First-principles data

LDA run on KNaS [P4/nmm], neutral K vacancy, 24-atom supercell finished: net magnetic moment of the simulation cell (spin only) = 1 μ_B, largest atomic spin magnetic moment = 0.124 μ_B
r2SCAN run on SrCaScCuO₆ [F4̄3m] finished: atomic volume = 11.8 Å³ per atom